DFT results

Task: estimate the r2SCAN+U result for NiFeHTeO6 (Pc).
Answer: modulus of rigidity 89 GPa and E-modulus 222 GPa

Q: What does DFT-r2SCAN give for nickel aluminum oxide (Ni2AlO4) (P4332)?
A: The modulus of rigidity is 85 GPa and the E-modulus is 227 GPa.

Task: estimate the DFT-HSE06 result for antiperovskite Mg3AsN.
Answer: calculated minimum direct energy gap 2.31 eV and calculated SOC-corrected band gap 2.23 eV

Task: estimate the DFT-r2SCAN result for nickel carbide (Ni2C) (Pbcn).
Answer: ΔEf 0.17 eV per atom

Task: estimate the DFT-r2SCAN result for SrNiAg intermetallic (P21/m) (remark: the magnetic order is undecided).
Answer: maximum local magnetic moment 0.81 Bohr magnetons, net magnetization 0.09 T, absolute spin polarisation at the Fermi level 37 % and lowest energy among non-FM spin configurations, referenced to FM 0.0 meV per magnetic atom

Task: estimate the DFT-r2SCAN result for Mg12Co3Ru5 intermetallic (R3).
Answer: net magnetization 0.35 Bohr magnetons per atom

Task: estimate the r2SCAN+rVV10 result for Zr2(PO2F2)2(PO3F)(PO4)F (P21/m).
Answer: calculated density 2.70 g/cm^3, energy relative to competing phases 29 meV per atom and cohesive energy per atom 5.71 eV per atom

Q: What does vdW-DF-cx give for thorium nitride iodide (P4/nmm)?
A: The ΔEf is -1.86 eV per atom.